At the r²SCAN level, the tetragonal Ba3Gd2O7(001) surface [I4/mmm] (O termination above Ba) shows a mean in-plane tensile surface stress of 1.0 N/m.

At the r2SCAN+rVV10 level, the orthorhombic LaY3As4(201) surface [Cmmm] (LaY3As4 termination above LaY3As4) shows a mean in-plane tensile surface stress of 1.3 N/m.